DFT results

r2SCAN+rVV10 gives a single Mg adatom on bare GaAs(110) (remark: this method missed its lab check on barriers; a lower route may have been missed) a hopping diffusion barrier along the second easiest direction of 1.233 eV.